{"formula": "pristine molybdenum (110) substrate", "case": "W atom (in F4W; bonded to 4 F, and to Mo of the surface) of the adsorbed product of the step WF5* → WF4* + F* (earlier: WF6 dissociates at its bond to F), areal coverage of 0.89 per square nanometer", "xc": "r²SCAN ΔSCF on r²SCAN+rVV10 geometries", "remark": "its lab check passed, but had no case like this; its calibration, in a metal, may not carry over; the product may have lower forms; less sure for a transition metal in a compound", "W 4f7/2 core-level binding energy relative to EF (calibrated against one experimental peak) [eV]": 32.94}
{"formula": "Si(100)-(2×1) with H-Si-Si-H surface dimers (one H per dimer atom)", "case": "reaction GeCl4 → GeCl3* + Cl* (opening one of the surface's Si-Si bonds), A = 1.18 nm², P = 10 Pa", "xc": "transition-state theory on rev-vdW-DF2//r²SCAN+rVV10", "remark": "this method missed its lab check on sticking probabilities; from a constrained structure, not a true saddle; with estimated vibrations", "decadic logarithm of the rate coefficient in s⁻¹ for reaction out of the adsorbed state at 250 °C": -1.1}
{"formula": "amorphous InGaZnO4", "case": "Zn atom (bonded to 4 O; 3.99 Å from the defect) at an O vacancy (charge 0; the missing O was bonded to 1 In, 1 Ga and 2 Zn; nearest metals Ga at 1.5 Å, Zn at 1.7 Å, In at 2.3 Å, Zn at 2.6 Å and Zn at 3.3 Å)", "xc": "HSE06 on r²SCAN geometries", "remark": "such values missed their lab check; a learned potential made the glass", "zinc-67 quadrupolar coupling C_Q [MHz]": 18.0}
{"formula": "a-Al2O3 functionalized with OH at 7.2 groups/nm²", "case": "surface Al atom (bonded to 4 O, and to F of the adsorbate; 1.5 Å below the adsorbate-free surface's top heavy atom) beside reacted ClF3 (split into ClFO (with O from the slab, with no bond to the surface) and 2 × F (on Al)), areal coverage of 0.90 per square nanometer", "xc": "r²SCAN+rVV10", "remark": "one small patch, and a learned potential made the glass; the surface is metastable, as it has a lower form; other products may be lower", "shortest Al–O bond [Å]": 1.77, "largest bonded Al–O distance [Å]": 2.21, "r(Al_surf–F_ads) [Å]": 1.68}
{"formula": "gas-phase ion-pair formation e⁻ + VO(OMe)2 → VO(OMe)⁻ + OCH3⁺ (rearranged) + e⁻", "xc": "ωB97M-V//ωB97X-D3(BJ)", "remark": "not checked against measurements; unsure, as CCSD(T) disagrees", "Eth (thermochemical, 0 K) [eV]": 10.05}
{"formula": "amorphous SiO2 with a methylated surface, used as a model of SiOCH, having 2.8 Si-CH3 and 1.4 OH per square nanometer", "case": "inhibitor layer of FC6H4NH2 (bound by FC6H4NH2 → C6H5NF* + H*, opening a bond of the surface), 1.45 nm² surface unit cell", "xc": "rev-vdW-DF2//r²SCAN+rVV10", "remark": "r2SCAN+rVV10 missed its lab check on layers' densities and losses; one patch of a glass that a learned potential made; the slab may have a lower form; this layer may not form", "differential reaction energy per molecule between coverages of 0 and 0.7 nm⁻² [eV]": -0.86, "differential reaction energy per molecule between coverages of 0.7 and 1.4 nm⁻² [eV]": -0.78, "differential reaction energy per molecule between coverages of 1.4 and 2.1 nm⁻² [eV]": -0.21, "differential reaction energy per molecule between coverages of 2.1 and 2.8 nm⁻² [eV]": -0.21, "differential reaction energy per molecule between coverages of 2.8 and 3.4 nm⁻² [eV]": -0.32, "differential reaction energy per molecule between coverages of 3.4 and 4.1 nm⁻² [eV]": 0.03}
{"formula": "amorphous InGaO_x (In/Ga = 3/1)", "case": "O atom (bonded to 3 In and 1 Ga; 3.76 Å from the defect) at an O vacancy (charge +2; the missing O was bonded to 3 In; nearest metals In at 2.2 Å, In at 2.3 Å, In at 2.3 Å, In at 3.6 Å and In at 3.6 Å)", "xc": "r2SCAN", "remark": "such values missed their lab check; a learned potential made the glass", "electric quadrupole coupling constant C_Q of the O-17 nucleus [MHz]": 2.36, "quadrupole asymmetry parameter η": 0.29}
{"formula": "polar o-phase (Pca21) ZrO2 (011) film with 8 layers of metal ions and vacuum on both sides", "case": "polar along c, each face carrying 2 × 2 F in place of 2 O per 38 Å²", "xc": "LDA on r²SCAN+rVV10 geometries", "remark": "not checked against measurements", "ΔE_bulk of the parent phase relative to the m-phase (P21/c) [meV per cation]": 40.1}
{"formula": "baddeleyite-type (P21/c) ZrO2 with 12.5% V substitution and 3.12% charge-compensating vacancies, both as a share of cation sites", "case": "fully relaxed, single Zr27V4O64 SQS", "xc": "HSE06", "remark": "not checked against measurements", "shortest lattice parameter of the pseudocubic cell [Å]": 5.105, "length of the middle pseudocubic axis [Å]": 5.135, "longest cell edge in the pseudocubic setting [Å]": 5.363}
{"formula": "gaseous TaF5(PMe3)", "case": "name: pentafluoro(trimethylphosphine)tantalum", "xc": "binary-encounter-Bethe (BEB) theory on Hartree-Fock orbitals with an ωB97M-V threshold", "remark": "not checked against measurements; Hartree-Fock's electronic state may differ from DFT's", "σ_ion (total, electron impact, 100 eV) [Å²]": 18.2, "σ_ion (total, electron impact, 200 eV) [Å²]": 15.8, "σ_ion (total, electron impact, 500 eV) [Å²]": 10.0, "σ_ion (total, electron impact, 1000 eV) [Å²]": 6.25}
{"formula": "single Rh adatom at an Co-substituted B-type step of Rh(111), with every second edge atom replaced by Co", "xc": "r²SCAN+rVV10", "remark": "the added element's arrangement is assumed", "energy change for attachment to the step from the lower terrace, relative to the terrace site [eV]": -0.889}
{"formula": "loss of N(CH3)2 from surface-bound Al(CH2CHCH2)(N(CH3)2), giving Al(CH2CHCH2)* + N(CH3)2*, on Al/Ni-terminated NiAl(110)", "xc": "optB88-vdW//rev-vdW-DF2", "remark": "the same calculation in rev-vdW-DF2 missed its lab check; the saddle has no imaginary mode on a rigid slab", "intrinsic activation energy of the surface step, from the adsorbed reactant [eV]": 1.00}